DFT results

We ran DD-PBE0 on HSE06 geometries on Sc on Al's site next to a vacancy of Al in wurtzite AlN (space group P63mc) (charge -2, spin 1/2, about C1 symmetry, nucleus: N with 3 Al at 1.87 to 1.89 Å, with the most spin) and found that its isotropic ¹⁴N hyperfine coupling a is 29.2 MHz, its axial ¹⁴N hyperfine coupling b (A∥ = a + 2b) is 37.5 MHz, its quadrupole coupling eQVzz/h of ¹⁴N is 5.48 MHz and its net spin on the atom (in its Voronoi cell) is 0.827 electrons.